Calculated properties

| Crystal | System | Method | Remark | Result |
|---|---|---|---|---|
| hydroxylated α-cristobalite SiO2(101) (single silanols, 4.9 OH/nm²) | reaction O-AlMeCl* + N2H4 → O-AlCl(NHNH2)* + CH4 (co-reactant's ligand exchange; following O-H* + AlMe2Cl → O-AlMeCl* + CH4; the grafted Al is bonded to one O and one OH of the surface), computational cell spanning 1.63 nm^2 | transition-state theory on r2SCAN+rVV10 | this method missed its lab check on barriers; a lower path may exist | log10 of the gas-surface reaction rate per available site (s⁻¹) at a reactant partial pressure of 1 Torr and 300 °C 1.0; log10 of the gas-surface reaction rate per available site (s⁻¹) at a reactant partial pressure of 1 Torr and 400 °C 1.1; log_10 k(100 °C) for barrier crossing by the adsorbed reactant (k in s⁻¹) -4.6; log_10 k(200 °C) for barrier crossing by the adsorbed reactant (k in s⁻¹) -1.2; log_10 k(300 °C) for barrier crossing by the adsorbed reactant (k in s⁻¹) 1.1; log_10 k(400 °C) for barrier crossing by the adsorbed reactant (k in s⁻¹) 2.6 |
| Ge(100)-2×1 with the dangling bond of every dimer atom saturated by one H | etch step (*Ge)Ge(OH)3 + H2O(g) → *GeH + Ge(OH)4(g) (H2O breaking the last Ge-Ge back bond; once the site has reacted with 2 H2O), lateral cell size: 1.28 nm² | transition-state theory on HSE06-D3(BJ)//r2SCAN+rVV10 | r2SCAN+rVV10 missed its lab check on barriers | log10 of the forward rate per vacant site (s⁻¹) from the gas at a reactant partial pressure of 1 Torr and 25 °C -19.5; log10 of the forward rate per vacant site (s⁻¹) from the gas at a reactant partial pressure of 1 Torr and 250 °C -10.3; log10 of the forward rate per vacant site (s⁻¹) from the gas at a reactant partial pressure of 1 Torr and 600 °C -5.3; log10 of the forward rate constant (s⁻¹) at 25 °C, starting from the adsorbed reactant -15.9; log10 of the forward rate constant (s⁻¹) at 250 °C, starting from the adsorbed reactant -4.1; log10 of the forward rate constant (s⁻¹) at 600 °C, starting from the adsorbed reactant 2.2 |
| β-Si3N4(0001) terminated with 6.0 NH2 and 6.0 NH groups per nm² | reaction N-Si(SiCl3)(NH2)2* + NH3 → N-Si(NH2)3* + SiHCl3 (co-reactant's ligand exchange; following N-H* + Si2Cl6 → N-Si(SiCl3)Cl2* + HCl and then N-Si(SiCl3)Cl2* + NH3 → N-Si(SiCl3)Cl(NH2)* + HCl and then N-Si(SiCl3)Cl(NH2)* + NH3 → N-Si(SiCl3)(NH2)2* + HCl; the grafted Si is bonded to one NH of the surface; SiCl3 = trichlorosilyl), computational cell spanning 1.50 nm^2 | transition-state theory on r2SCAN+rVV10 | this method missed its lab check on barriers | log10 of the gas-surface reaction rate per available site (s⁻¹) at a reactant partial pressure of 1 Torr and 100 °C -3.1; log10 of the gas-surface reaction rate per available site (s⁻¹) at a reactant partial pressure of 1 Torr and 200 °C -2.2; log10 of the gas-surface reaction rate per available site (s⁻¹) at a reactant partial pressure of 1 Torr and 300 °C -1.6; log10 of the gas-surface reaction rate per available site (s⁻¹) at a reactant partial pressure of 1 Torr and 400 °C -1.1; log_10 k(100 °C) for barrier crossing by the adsorbed reactant (k in s⁻¹) 1.5; log_10 k(200 °C) for barrier crossing by the adsorbed reactant (k in s⁻¹) 3.5 |
| hydrogen-covered silicon (111) surface | reaction GeCl4(g) + H* → GeCl3* + HCl(g) (exchange with a surface group; the two bonds swap partners) at a surface Si atom, 1.15 nm² simulation cell | transition-state theory on RPBE//r2SCAN+rVV10 | not checked against measurements | log10 of the rate in s⁻¹ per unoccupied site for gas-phase reactant at 1 Torr crossing the barrier at 400 °C -18.2; log10 of the rate in s⁻¹ per unoccupied site for gas-phase reactant at 1 Torr crossing the barrier at 600 °C -13.4; log10 of the rate in s⁻¹ per unoccupied site for gas-phase reactant at 1 Torr crossing the barrier at 800 °C -10.3; log10 of the rate in s⁻¹ per unoccupied site for gas-phase reactant at 1 Torr crossing the barrier at 1000 °C -8.1 |